Computed values

Within r2SCAN, orthorhombic KClO4 is found to have an isochoric specific heat at 298 K of 0.736 J/(g K). Ca3NF3 (Pm-3m) was studied in r2SCAN, where its isochoric specific heat at 298 K equals 0.796 J/(g K). Within r2SCAN, MgInAlO4 (P4122) is found to have an isochoric specific heat at 298 K of 0.545 J/(g K). Within r2SCAN, Cu2O(SeO3) (P21/c) is found to have an isochoric specific heat at 298 K of 0.498 J/(g K). MgTiIrGa (F-43m) was studied in r2SCAN, where its isochoric specific heat at 298 K equals 0.271 J/(g K). Mg2HgCdSe4 (I-42m) was studied in r2SCAN+rVV10, where its isochoric specific heat at 298 K equals 0.278 J/(g K). Within r2SCAN+rVV10, C4H4Li2O6 (Cc) is found to have an isochoric specific heat at 298 K of 1.13 J/(g K). Within r2SCAN+U, Ba5Ho8Mn4O21 (I4/m) is found to have an isochoric specific heat at 298 K of 0.313 J/(g K).